Simulation summary

| compound | symmetry | method | hole Frohlich coupling | hole polaron binding [meV] | hole polaron mass [m_e] | mean longitudinal polar phonon [meV] |
|---|---|---|---|---|---|---|
| AsCaSbSrZn | Cmc21, #36 | r2SCAN+rVV10 and r2SCAN | 0.633 | 15 | 0.39 | 23 |